{"formula": "zinc(II) oxide (ZnO)", "case": "Zn-site Na paired with a vacant O site, net spin 0 μB at charge +1 and 1 μB at charge 0", "xc": "r2SCAN", "remark": "one charge is never the lowest (negative U); one charge would lose its carrier to a band; from an extrapolated curve; such barriers missed their lab check, and real ones can be far lower", "E_b (Marcus), electron capture, q = +1 [eV]": 0.33, "classical barrier for hole capture at charge state 0 (configuration-coordinate diagram) [eV]": 0.02, "hole capture barrier from Marcus theory (initial charge state 0) [eV]": 0.05}
{"formula": "the reaction Rh(cod)* → Rh* + cod* on Rh(100)", "case": "cod: 1,5-cyclooctadiene", "xc": "harmonic transition-state theory on rev-vdW-DF2", "remark": "this method missed its lab check on barriers; the path may rise further; only an estimate, as no saddle converged", "log10 of the rate constant of the forward reaction in s⁻¹ at 200 °C": -2.7, "log10 of the rate constant of the forward reaction in s⁻¹ at 300 °C": 0.0, "log10 of the rate constant of the forward reaction in s⁻¹ at 400 °C": 1.9, "log10 of the reverse reaction rate per site in s⁻¹ at unit coverages and 300 °C": 2.9}
{"formula": "elemental silicon (Si)", "sg": "Fd-3m", "case": "90° Shockley partial dislocation with an Ca interstitial, Burgers vector 1/6⟨112⟩, line along ⟨110⟩, glide plane (111), core structure: glide set, with the double-period reconstruction, one defect per 15.4 Å of line", "xc": "HSE06 on r²SCAN geometries", "remark": "the same calculation in r2SCAN missed its lab check", "dislocation binding energy for a Fermi level 0.09 eV above the valence band maximum, positive if attractive [eV]": 2.03, "dislocation binding energy for a Fermi level 0.97 eV above the valence band maximum, positive if attractive [eV]": 2.07}
{"formula": "substitutional As on the Ga site near the As-terminated In0.5Ga0.5As(001) surface covered with Al2O3", "case": "2.3 Å into the In0.5Ga0.5As from interface 1, the upper As-terminated (001) face of In0.5Ga0.5As against Al2O3", "xc": "HSE06", "remark": "one site in one model; shallow levels aren't counted", "q(E_F = E_VBM), In0.5Ga0.5As [e]": 2, "thermodynamically stable charge state at E_F = E_CBM in In0.5Ga0.5As [e]": 0.00}
{"formula": "clean InN (11-20)", "case": "reaction AlCl3(g) → AlCl2* + Cl* (dissociative adsorption; AlCl2 goes to the In atom and Cl to the N atom) at two bonded surface atoms (bare In and bare N), 1.40 nm² cell", "xc": "r²SCAN+rVV10", "zero-point vibrational energy (ZPVE) correction to the barrier height, measured from the adsorbed state [eV]": -0.08, "ZPE(TS) − ZPE(separated reactants) [eV]": -0.03, "change in zero-point energy on adsorption, before reaction [eV]": 0.04, "zero-point energy correction to the reaction energy from the separated reactants to the product [eV]": 0.01}
{"formula": "fluorinated β-Ga2O3(010) (2.9 nm⁻² terminal F, 8.7 nm⁻² bridging F)", "case": "etch step *GaF2 + HCl(g) → *GaF2-Cl + H (on 1 O) (HCl splitting its H-Cl bond), at a site with one Ga that starts bonded to F at 1.75, F at 1.99, O at 1.87, O at 1.87 and O at 2.05 Å, 1.37 nm² cell", "xc": "transition-state theory on RPBE//r²SCAN+rVV10", "remark": "not checked against measurements; the surface is metastable, as it has a lower form", "log₁₀ of the barrier-crossing rate (s⁻¹ per free site) from the gas phase at 25 °C and 1 Torr": -6.4, "log₁₀ of the barrier-crossing rate (s⁻¹ per free site) from the gas phase at 250 °C and 1 Torr": -2.7, "log₁₀ of the barrier-crossing rate (s⁻¹ per free site) from the gas phase at 600 °C and 1 Torr": -0.7}
{"formula": "clean (111) surface of Al", "case": "reaction AlCl3 → AlCl2* + Cl* (dissociative adsorption), 1.10 nm² cell", "xc": "rev-vdW-DF2//r²SCAN+rVV10", "remark": "r2SCAN+rVV10 missed its lab check on barriers", "activation energy from the adsorbed state [eV]": 0.38, "E_TS − E(separated reactants) [eV]": -0.87, "activation energy for the back reaction [eV]": 0.04}
{"formula": "a free-standing (111) film of 6 cation layers cut from polar orthorhombic (Pca21) HfO2", "case": "polar axis c, with 1 × (OH⁻ added on the positive face and H⁺ added on the negative face), doped with 2 N for O and 1 O vacancy per 45 Å² cell, dopants in the middle layers", "xc": "r²SCAN+rVV10", "remark": "not checked against measurements; the doped film is only metastable", "energy of solution of nitrogen from NH3, releasing H2O [eV per N]": 3.344}